Simulation summary

KTaO3 (space group Pm-3m) by optB86b-vdW → bulk modulus 199 GPa; vs experiment: bulk modulus 230 GPa